Simulation summary

- Zr2Ni4GaSb (P-3m1), (10-10) surface, 10.7 Å film: DFT-r2SCAN electronic DOS in a window of about ±0.2 eV centered on the Fermi energy 0.678 states/eV per atom
- Au1 Fe2 Rh1 (#139): MS-B86bl electronic DOS in a window of about ±0.2 eV centered on the Fermi energy 0.597 states/eV per atom, ⟨v_F⟩ 4.532 10⁵ m/s, electron spin polarization in an energy window around E_F -38.83 %, largest on-site spin moment 3.056 μB
- Pd1 Sr2 (#140): vdW-DF-cx electronic DOS in a window of about ±0.2 eV centered on the Fermi energy 0.503 states/eV per atom
- Au2 Pd1(11-20) slab (#166), film thickness 8.5 Å: BEEF-vdW electronic DOS in a window of about ±0.2 eV centered on the Fermi energy 0.514 states/eV per atom
- PtNi2CuAl2 (P4mm), (110) surface, 4.1 Å film: DFT-PBEsol electronic DOS in a window of about ±0.2 eV centered on the Fermi energy 0.733 states/eV per atom
- Al3 La1 Sc2(110) slab (#123), film thickness 7.3 Å: r2SCAN+SOC electronic DOS in a window of about ±0.2 eV centered on the Fermi energy 0.962 states/eV per atom
- CoTi2S4 (C2/m), (001) surface, 5.1 Å film: HISS electronic DOS in a window of about ±0.2 eV centered on the Fermi energy 0.194 states/eV per atom
- Au1 Mg8 Rh2(001) slab (#12), film thickness 18.5 Å: DFT-PBEsol electronic DOS in a window of about ±0.2 eV centered on the Fermi energy 0.441 states/eV per atom
- copper disulphide (#166): r2SCAN+D3(BJ)-ATM electronic DOS in a window of about ±0.2 eV centered on the Fermi energy 0.406 states/eV per atom, ⟨v_F⟩ 6.380 10⁵ m/s
- Al5 Co4 Rh1 (#123): r2SCAN+rVV10 electronic DOS in a window of about ±0.2 eV centered on the Fermi energy 0.423 states/eV per atom
- Au4Cu (I4/mmm), (101) surface, 8.5 Å film: DFT-PBEsol electronic DOS in a window of about ±0.2 eV centered on the Fermi energy 0.317 states/eV per atom
- Sr5MgIn4 (P4/mmm): HSE12s electronic DOS in a window of about ±0.2 eV centered on the Fermi energy 0.484 states/eV per atom